First-principles data

compound	space group	method	remark	result
VP<sub>3</sub>O<sub>9</sub>	Cc	r2SCAN+U	-	nearest-neighbour P–O distance 1.48 Å; nearest-neighbour V–O distance 1.99 Å
Y<sub>4</sub>IrIn intermetallic	F-43m	r²SCAN	metallic, and in good metals electrons carry most of the heat	bulk/shear modulus ratio 2.14; longitudinal sound velocity 4.01 km/s; speed of sound (transverse waves) 2.15 km/s; average speed of sound 2.40 km/s; θ<sub>Debye</sub> 239 K; minimum lattice thermal conductivity 0.52 W m-1 K-1
thallium strontium niobium chloride (Tl<sub>2</sub>SrNb<sub>6</sub>Cl<sub>18</sub>)	R-3	r²SCAN	-	nearest-neighbour Nb–Cl distance 2.46 Å; nearest-neighbour Sr–Cl distance 2.92 Å; nearest-neighbour Tl–Cl distance 3.32 Å
Y<sub>2</sub>Zn<sub>3</sub>Ga<sub>4</sub>Al intermetallic	P-4m2	r²SCAN	-	EFG V<sub>zz</sub> (Y) 3.64 ×10²¹ V/m²; asymmetry parameter of the electric field gradient at Y 0.03; EFG V<sub>zz</sub> (Al) -1.39 ×10²¹ V/m²; asymmetry parameter of the electric field gradient at Al 0.00; absolute value of eQV_zz/h at the aluminum nucleus 4.93 MHz; highest nuclear quadrupole resonance frequency of aluminum 1.48 MHz
C12H24N2O6S2V	P1	r2SCAN+rVV10	-	energy separation to the next valence band of the same spin 0.59 eV; absolute energy difference between the majority- and minority-spin VBMs 0.59 eV
cesium strontium cerium selenide (Cs<sub>2</sub>SrCeSe<sub>4</sub>)	P2/m	r2SCAN+rVV10	-	effective mass of electrons 29.00 m_e
yttrium palladium arsenide (Y<sub>3</sub>Pd<sub>4</sub>As<sub>4</sub>)	Immm	r²SCAN	-	Y 4d contribution to N(E<sub>F</sub>) in states per eV per Y atom 0.28; Pd 4d contribution to N(E<sub>F</sub>) in states per eV per Pd atom 0.23; As 4s contribution to N(E<sub>F</sub>) in states per eV per As atom 0.028; As 4p contribution to N(E<sub>F</sub>) in states per eV per As atom 0.25
silver copper sulfide (Ag<sub>2</sub>CuS<sub>2</sub>)	Immm	r²SCAN	-	density of states at the Fermi level 0.35 per eV per atom